We ran harmonic transition-state theory on r2SCAN+rVV10//rev-vdW-DF2 on the reaction Ru(CH2CHCHCH2)(PhEt)* → Ru(CH2CHCCH2)(PhEt)* + H* on Ru(10-15) precovered with 5.9 O per nm² (1.69 nm² cell, PhEt: ethylbenzene) (remark: the same calculation in rev-vdW-DF2 missed its lab check on clean surfaces' barriers; the layer rearranges into a higher form than its reference, and a lower one may exist; the search may have missed a lower arrangement of the layer; may be too fast, as any rise to the separated fragments isn't counted) and found that its log10 of the forward rate constant in s⁻¹ (200 °C) is 7.6, its log10 of the forward rate constant in s⁻¹ (300 °C) is 8.5, its log10 of the forward rate constant in s⁻¹ (400 °C) is 9.2 and its log10 of the reaction probability per collision from the gas (300 °C, if the layer doesn't block it) is 0.0.